Calculated properties

HNMe2 adsorbed on zinc-blende ZnS(110), with one H2S for each top Zn, a third of them split into SH and H, 0.82 intact molecules per nm²
functional: rev-vdW-DF2//r2SCAN+rVV10
remark: not checked against measurements; the surface is metastable, as it has a lower form; at best metastable, as a reacted form is lower in r2SCAN+rVV10
adsorption energy (negative if bound): -0.43 eV

CoF2 (110) surface, reaction Co(acac)* + F* + Sn(acac)2(g) → Co(acac)2* + SnF(acac)(g) at a top Co atom (originally bonded to 5 F), 1.25 nm² slab cell
functional: rev-vdW-DF2//r2SCAN+rVV10
remark: not checked against measurements; crowded by its periodic images; its electronic state is in doubt
reaction energy of the ligand's uptake: 0.29 eV

Ru substituting for Si at the coincidence interface of C54 TiSi2(001) with Ru(0001), 1 solute atom per 0.79 nm², 1:3 surface cell match, 29.9° rotation, Ru strained by 2% and 1.4%, a < b < c setting
functional: GGA-PBEsol
remark: the same calculation in r2SCAN missed its lab check; an idealized interface, with no sites tried inside the Ru; the conductor would break within itself first
Rice-Wang change in the work of separation per solute atom (negative if embrittling) (solute on the Ru fracture surface): 1.82 eV

amorphous Ga-Zn oxide (Ga:Zn = 5:1), O atom (bonded to 2 Ga and 1 Zn; 3.62 Å from the defect) at an O vacancy (charge +2; the missing O was bonded to 3 Ga; nearest metals Ga at 2.6 Å, Ga at 2.7 Å, Ga at 2.8 Å, Ga at 3.0 Å and Ga at 3.4 Å)
functional: HSE06 on r2SCAN geometries
remark: such values missed their lab check; a learned potential made the glass
quadrupole coupling C_Q of ¹⁷O: 4.90 MHz

bare Ge(100), with buckled dimers (p(2×2)), Cl atom (bonded to Mo, and to Ge of the surface; one of 4 alike) of intact adsorbed MoOCl4, coverage 0.78 per nm²
functional: HSE06 ΔSCF on r2SCAN+rVV10 geometries
remark: its lab check passed, but had no case like this; at best metastable, as a reacted form is lower
core-level Cl 2p3/2 binding energy (from the vacuum level of the adsorbate-free surface, calibrated to one measured line): 203.88 eV

polar orthorhombic (Pca21) HfO2 with Gd on 6.25% of the cation sites and compensating vacancies on 1.56% of the O sites, (111) layer under equibiaxial strain of +3%, one Hf30Gd2O63 special quasi-random cell, domain-wall-free polarization reversal through the tetragonal phase
functional: r2SCAN+rVV10
remark: the tetragonal structure is no minimum here, so the path may pass by others; 4f levels left out
volume per cation site (at the transition state): 34.41 Å³
calculated band gap (at the transition state): 3.9 eV

N_O substitutional defect near the SiO2/Al0.25Ga0.75N interface, polar-face model, a-SiO2/Al0.25Ga0.75N(000-1) N-face, interface 2, 5.5 Å into the a-SiO2, site bonded to 2 Si
functional: HSE
remark: one site in one model; not converged with the cell's size; an unsure charge correction; this method missed its lab check
transition level above valence band of Al0.25Ga0.75N (+3/+2): 0.33 eV
transition level below conduction band of Al0.25Ga0.75N (+3/+2): 3.39 eV
transition level above valence band of amorphous SiO2 (+3/+2): 1.16 eV
transition level below conduction band of amorphous SiO2 (+3/+2): 6.31 eV

dissociation step *CCCHO → *HCO + *C2 on the (100) facet of Ir
functional: harmonic transition-state theory on rev-vdW-DF2
remark: this method missed its lab check on barriers
log10 of the forward rate constant in s⁻¹ (200 °C): 4.4
log10 of the forward rate constant in s⁻¹ (300 °C): 5.9
log10 of the forward rate constant in s⁻¹ (400 °C): 7.0
log10 of the backward rate constant in s⁻¹ (300 °C, per site at unit coverages): 6.4

clean RuAl(110), C atom (bonded to H and 2 C, and to Al and Ru of the surface; one of 2 alike) of intact adsorbed RuCp2, surface coverage 1.00 nm⁻²
functional: r2SCAN+rVV10
remark: partly dissociated, with a bond stretched by over 18%; at best metastable, as a reacted form is lower
bond length C-H: 1.09 Å
shortest bond length C-C: 1.45 Å
longest bond length C-C: 1.55 Å
bond length C-Al (to the surface): 2.19 Å
bond length C-Ru (to the surface): 2.29 Å
height above the adsorbate-free surface's top heavy atom: 1.8 Å

amorphous phase of In-Ga-Zn-O with 3:1:1 cation stoichiometry, O atom (of a hydroxyl; neighbours Zn at 2.05 Å (which has 5 O), In at 2.21 Å (5 O), In at 2.50 Å (7 O); H at 0.979 Å; 0.98 Å from the defect) at interstitial H (charge -1; as a hydroxyl; nearest metals Zn at 2.6 Å, In at 2.9 Å, In at 2.9 Å, Ga at 3.0 Å and In at 3.1 Å)
functional: r2SCAN ΔSCF
remark: a learned potential made the glass; it may ionize in a larger cell; metals trap two of the electrons, and in HSE06 such forms are almost never as stable as charge +1; without the cell's charged background, about 0.2 eV higher per unit of positive charge
core-level O 1s binding-energy shift (relative to its element's mean in the defect-free film): 0.35 eV

Si(100)-(2×1):H, one H per surface dimer atom, reaction Si-H* + SbCl3 → Si-SbCl2* + HCl (ligand exchange on a hydrogen-ended surface), in-plane supercell area 1.18 nm²
functional: r2SCAN+rVV10
H-Cl distance at the transition state (a bond that the reaction forms): 1.51 Å
Sb-Si distance at the transition state (a bond that the reaction forms): 2.91 Å
Si-H distance at the transition state (a bond that the reaction breaks): 1.87 Å
Sb-Cl distance at the transition state (a bond that the reaction breaks): 2.88 Å
lower bound on the transition state's imaginary frequency: 664 cm-1

SiH2I2* dissociation into SiHI2* and H* on Si-terminated CoSi2(111) with 6.3 preadsorbed I atoms per nm², slab cell with a surface area of 1.12 nm²
functional: RPBE//rev-vdW-DF2
remark: the layer rearranges into a lower form than its reference; the layer has a lower arrangement that the search missed
reverse activation barrier from the separately adsorbed products: 0.80 eV

amorphous In-Zn oxide (In:Zn = 5:1), O atom (bonded to 4 In at 2.19 to 2.44 Å), defect-free, quenched sample 4
functional: HSE06 on r2SCAN geometries
remark: such values missed their lab check; a learned potential made the glass
quadrupole coupling C_Q of ¹⁷O: 2.75 MHz

hydroxylated monoclinic ZrO2(001), with 7.5 bridging OH per nm², after adsorbing 3.7 HF per nm², removal of one surface atom as H2O(g), 1.07 nm² cell
functional: HSE06//r2SCAN+rVV10
remark: not checked against measurements; an upper bound
removal energy (at the easiest site found, with any ligands taken from the surface): 1.02 eV

Cl/Ru(0001) at a coverage of 1.3 atoms/nm², recoil ejection of RuCl from the surface, kick along the outward normal to the group fragment of 1 Ru and 1 Cl as a whole with ligands that it shared with its neighbours, which has 9 Ru-Ru and 2 Cl-Ru bonds to the surface and whose Ru lies 1.95 Å below the highest atom, 0.76 nm² cell at 0 K, one trajectory after a recoil of 8.844 eV
functional: r2SCAN molecular dynamics
largest displacement in the slab (as the fragment of 1 Ru and 1 Cl comes clear): 0.12 Å

amorphous phase of In-Ga-Zn-O with 1:4:1 cation stoichiometry, O atom (neighbours Ga at 1.82 Å (which has 4 O), Ga at 1.85 Å (4 O), Zn at 2.02 Å (5 O)), defect-free, melt-quenched sample 6, broadened by 1 eV, energy scale aligned to the experimental peak of ZnO
functional: r2SCAN with half a core hole
remark: not checked against measurements; a learned potential made the glass
peak cross-section of the O K-edge absorption (1st of 2 peaks): 0.85 Mb
peak cross-section of the O K-edge absorption (2nd of 2 peaks): 1.16 Mb

ZrC (Fm-3m), Fe on Zr's site
functional: RPBE on r2SCAN geometries
remark: not checked against measurements
solution energy (against bulk Fe and bulk Zr): 4.77 eV

clean (100) surface of copper, I atom (bonded to 4 Cu of the surface; one of 2 alike) of reacted SiH2I2 (split into SiH2 (on Cu) and 2 × I (on Cu)), surface coverage 0.99 nm⁻²
functional: r2SCAN ΔSCF on r2SCAN+rVV10 geometries
remark: its lab check passed, but had no case like this; other products may be lower
core-level I 3d5/2 binding energy (from the Fermi level, calibrated to one measured line): 619.60 eV

BN (F-43m), interstitial beryllium (Be_i) diffusion, path: the lowest for long-range travel, charge +2
functional: HSE
remark: not checked against measurements
migration barrier: 1.97 eV
migration volume (positive if pressure raises the barrier): 0.9 Å³
slope of the migration barrier with tensile biaxial strain in the (001) plane: -35 meV/%
slope of the migration barrier with tensile strain under uniaxial stress along [110] (minimum over orientations): -52 meV/%
slope of the migration barrier with tensile strain under uniaxial stress along [110] (maximum over orientations): 17 meV/%

the reaction Al(C2H5)(acac)* → Al(acac)* + C2H5* on Al-terminated Ni2Al3(10-11), acac: acetylacetonate
functional: optB88-vdW//rev-vdW-DF2
remark: the same calculation in rev-vdW-DF2 missed its lab check; the saddle has no imaginary mode on a rigid slab
activation barrier from the adsorbed reactant: 0.87 eV

a single Ag adatom at a close-packed step of fcc Co(100)
functional: RPBE
remark: the same calculation in r2SCAN+rVV10 missed its lab check on metal adatoms
adsorption energy at the step's foot, from the free atom (negative if bound): -2.288 eV

orthorhombic Pmc2₁ MgZnO2 with In at 2.6×10²¹ cm⁻³ on 12.5% of Mg sites, chemically ordered alloy, periodic neutral impurities, r2SCAN lattice of the undoped host, spin-orbit coupling neglected
functional: LAK on r2SCAN geometries
remark: the same calculation in HSE06 missed its lab check
optical effective mass along a (undoped host with as many electrons in rigid bands): 0.587 m_e
optical effective mass along b (undoped host with as many electrons in rigid bands): 0.606 m_e
optical effective mass along c (undoped host with as many electrons in rigid bands): 0.596 m_e

Au (Fm-3m), one carbon atom captured by a single vacancy, vacancies in thermal equilibrium, CH4 and H2 partial pressures of 1 bar each, neglecting compound formation
functional: PBEsol on rescaled r2SCAN geometries
remark: not checked against measurements
log10 of the solubility in C atoms per host atom (100 °C): -66.9
log10 of the solubility in C atoms per host atom (400 °C): -34.3
log10 of the solubility in C atoms per host atom (800 °C): -18.9

aqueous oxidation of the Si-As bond of SiH2(OH)-AsH2 (a cluster model of arsenic-doped silicon) by peracetic acid with HF, +3 explicit H2O, [preassociated etchant] = 1 M, stepwise oxidation
functional: r2SCAN-D4/SMD//B3LYP-D4
remark: this method missed its lab check
Gibbs energy barrier at 25 °C (largest rise from the reactants or any minimum reached first): 57.0 kJ/mol
log10 of the Eyring rate per bond in s⁻¹ (25 °C, 1 mol/L of preassociated etchant): 2.8

amorphous InGaO_x (In/Ga = 1/2), O atom (bonded to 2 In and 2 Ga; 3.02 Å from the defect) at interstitial H (charge +1; as a hydroxyl; nearest metals Ga at 2.4 Å, In at 2.6 Å, In at 2.7 Å, In at 3.0 Å and Ga at 3.1 Å)
functional: HSE06 on r2SCAN geometries
remark: such values missed their lab check; a learned potential made the glass
quadrupole coupling C_Q of ¹⁷O: 3.30 MHz

AlIr (Pm-3m), random distribution of Cl on the Ir sublattice, 12% of Ir sites, equivalent to 6.1 per 100 total lattice sites
functional: GGA-PBEsol
remark: many defects may have changed form on relaxing; not fully relaxed
root-mean-square displacement of the atoms from their lattice sites: 0.24 Å
largest principal strain against the perfect crystal at equal volume (in any cell, uncertain by up to 2 points): 1.3 %

α-cristobalite SiO2(101) with 4.9 single silanols per nm², band of the rock of CH3 bonded to N (the higher in wavenumber of 2 such; 3 modes per cell) at the reacting site after the step Hf-O-H* + Zr(NMe2)4 → Hf-O-Zr(NMe2)3* + HNMe2 (earlier: HfCl4 binds at O-H and loses Cl as HCl, then H2O replaces the grafted group's Cl with OH, releasing HCl (three times)), 1.6 nm² cell
functional: r2SCAN+rVV10
remark: the product may have lower forms
share of the named motion in the band: 68 %

aqueous cleavage of the Si-Si bond of SiF-Si at a corner of a ten-atom cage cut from silicon and capped with H, as on a (111) face (a cluster model of silicon) by HF with H3O⁺, 3 extra explicit H2O, [preassociated etchant] = 1 M, associative mechanism
functional: ωB97M-V/SMD//B3LYP-D4
remark: this method missed its lab check; the change with temperature is unreliable
Gibbs energy barrier at 80 °C (largest rise from the reactants or any minimum reached first): 131.0 kJ/mol
log10 of the Eyring rate per bond in s⁻¹ (80 °C, 1 mol/L of preassociated etchant): -6.5

zircon-type ZrSiO4, Y_Zr, charge 0, spin 1/2, about C1 symmetry, nucleus: Y with 8 O at 2.22 to 2.39 Å, part of the defect, 4.83 Å from the atom with the most spin
functional: DD-PBE0 on HSE06 geometries
remark: the defect's images may have set the spin's place; the isotropic part lacks core polarization
isotropic ⁸⁹Y hyperfine coupling a: -1.82 MHz
axial ⁸⁹Y hyperfine coupling b (A∥ = a + 2b): -0.68 MHz

amorphous Al2O3 on β-Ga2O3(-201), Ga atom (bonded to 4 O at 1.81 to 2.19 Å; 3.0 Å from the defect's centre; 4.3 Å into the β-Ga2O3 from the interface) at an O vacancy (charge +2; 3.1 Å into the β-Ga2O3 from the interface) in a stack
functional: HSE06 ΔSCF
remark: atoms' shifts narrowly missed their lab check; one small model of the interface; the glass has partly ordered
core-level Ga 2p binding-energy shift (relative to the mean line inside the β-Ga2O3 without the defect): 1.10 eV

the transition state of the gas-phase protolysis Pt(CH3)2(cod) + CH3CH(CH3)OH → Pt(CH3CH(CH3)O)(CH3)(cod) + CH4, singlet path; cod: 1,5-cyclooctadiene
functional: ωB97X-D3(BJ)
Pt-C distance (breaking bond): 2.40 Å
Pt-C Mayer bond order (breaking bond): 0.49
H-O distance (breaking bond): 1.24 Å
H-O Mayer bond order (breaking bond): 0.40
Pt-O distance (forming bond): 2.26 Å
Pt-O Mayer bond order (forming bond): 0.29

Fe_5 on O-terminated TiN(111), O filling every site of the next N layer, most stable flat-lying geometry
functional: r2SCAN+rVV10
remark: an idealized termination
shortest Fe-Fe distance within the cluster: 2.32 Å
shortest distance to a surface O atom: 1.91 Å
net Bader charge on the cluster: 2.18 e
net Hirshfeld spin moment on the cluster: 16.6 μB
adhesion energy against the free cluster frozen in this shape (positive if bound): 6.57 eV